hybrid DFT (HSE06) run on (0 0 1) PdNi₂Sn₄ surface [C2/m], 15.2 Å film finished: electron work function = 4.35 eV
r²SCAN+D3(BJ)-ATM run on InGeS₃, Zn_In center in a sheet, 1 in 8 finished: electron work function = 6.44 eV
DFT (PBEsol) run on SbVO4 [P21/c], (001) surface, 10.3 Å film (remark: not the ground state) finished: electron work function = 4.95 eV
hybrid DFT (HSE06) run on (0 1 0) Au₃GaSn surface [P2₁/m], 4.2 Å film finished: electron work function = 4.45 eV
rMS-RPBEl run on (0001) Rh surface [R3̄m], 6.5 Å film finished: electron work function = 4.88 eV; vs measured: Rh (fcc, Fm-3m): work function 4.8 eV (photoelectric)
DFT (LDA) run on (1 0 0) CaY₂Zn₂ surface [P4/mbm], 12.3 Å film finished: electron work function = 3.51 eV
hybrid DFT (HSE06) run on (112̄0) HfPo surface [P6₃/mmc], 7.4 Å film finished: electron work function = 3.61 eV
DFT (r2SCAN) run on (112̄0) MgScIr₂Ga₂ surface [P3̄m1], 4.3 Å film finished: electron work function = 4.17 eV